Simulation summary

## elementary step CH3CH2I* → CH2CH2I* + H* on Br-covered Mo(110) with 5.3 preadsorbed Br atoms per nm², slab area 1.12 × 10⁻¹⁴ cm² per cell
rev-vdW-DF2 results
remark: the layer rearranges into a higher form than its reference, and a lower one may exist; the saddle is mainly another motion than the bond's breaking; further bonds break past the saddle
r(C···H) of the scissile bond in the transition structure: 1.17 Å
rigid-slab imaginary frequency at the first-order saddle point, given as a positive number: 74 1/cm
q_Bader(ads) at the TS: -0.28 e
ΔE_ZPE‡ for the forward reaction: -0.10 eV

## the gas-phase dissociative electron attachment e⁻ + WCl5(NEt2) → WCl5 + NEt2⁻
PBE0-D3(BJ)//ωB97X-D3(BJ) results
remark: not checked against measurements
thermodynamic threshold (T = 0 K): 1.50 eV

## rutile tin dioxide, Ga-F pair (Ga_Sn–F_O), charge +1, spin 1/2, about Cs symmetry, nucleus: Sn with 6 O at 2.02 to 2.21 Å, 2.21 Å from the atom with the most spin
HSE06 results
remark: the isotropic part lacks core polarization
smallest-magnitude principal value of the ¹¹⁹Sn hyperfine tensor: 100 MHz
intermediate-magnitude principal component of the tin-119 hyperfine interaction: 105 MHz
A(¹¹⁹Sn) principal value (largest in magnitude): 121 MHz

## vacancy-compensated La-doped Pca2₁ ZrO2, La on 6.25% of cation sites and vacancies on 1.56% of O sites, biaxially strained (+1%) (001) film, single Zr30La2O63 SQS, coherent polarization reversal through the tetragonal structure
PBEsol results
remark: the same calculation in r2SCAN+rVV10 missed its lab check; the tetragonal structure is distorted; real films switch at far lower fields
ideal coercive field from the steepest point of the switching energy profile, forward: 13.5 MV/cm
intrinsic switching field from the maximum slope of the energy path, backward: 8.4 MV/cm

## amorphous In-Ga oxide (In:Ga = 2:1), In atom (bonded to 6 O at 2.11 to 2.46 Å), defect-free, quenched sample 4
HSE06 on r2SCAN geometries results
remark: such values missed their lab check, which had only other elements; a learned potential made the glass
C_Q (e²qQ/h) of ¹¹⁵In: 268 MHz

## SiO2(101) (α-cristobalite, 4.9 single silanols/nm²), band of the antisymmetric C-H stretch of CH3 bonded to N (2 modes per cell) at the reacting site after the step O-HfCl3* + Me2NNH2 → O-HfCl2(NHNMe2)* + HCl (earlier: HfCl4 binds at O-H and loses Cl as HCl), computational cell 1.6 nm² in area
rev-vdW-DF2 results
remark: not checked against measurements; the product may have lower forms
IR intensity per cell with the field normal to the surface: 2.4 km/mol

## (0001)-oriented α-Al2O3 with its surface hydroxylated to 15.3 bridging OH per nm², O atom (in a molecule with no bond to the surface; bonded to C; accepting 2 H bonds from O) of intact adsorbed EtCOOH, 0.73 nm⁻² coverage
PBEsol ΔSCF on r2SCAN+rVV10 geometries results
remark: not checked against measurements
ΔBE O 1s vs. gaseous propionic acid reference (O bonded to C): -1.51 eV

## Mn diffusion along the Cu(111)/Al-terminated α-Al2O3(0001) coincidence interface, coincidence-site match of 13:4 surface cells, θ = 13.9°, Al2O3 strain -4.2%, -4.2%
PBEsol results
remark: the same calculation in r2SCAN missed its lab check; an idealized interface; the cell's two interfaces act on each other across the thin layer
segregation energy relative to the most stable site in bulk Cu (negative = favourable): -0.87 eV